Calculated properties

Formula; Space group; Case; Method; Total density of states (TDOS) at EF [states/eV per atom]
NbTa₂Si₆; C222, #21; under an applied pressure of 7.5 GPa; r2SCAN; 0.323